DFT results

formula, space group, functional, remark, energy of mixing from La2FeRhGe4 and La2RuRhGe4 in the Amm2 structure [meV/atom]
monoclinic La₄FeRuRh₂Ge₈, "Cm, no. 8", LAK, doubtful: it includes the strain energy of another functional's geometry, -1.439